Calculations on trigonal TiCo₂IrSi₅ in P3m1, trigonal with SevenNet-0 (machine-learned potential) yield a volume of 14.2 Å³ per atom. Calculations on triclinic Ag₂Al₂STe₃ in P1, triclinic (P1 order with 50% unlike pairs) with hybrid DFT (HSE06) yield a computed band gap of 2.14 eV.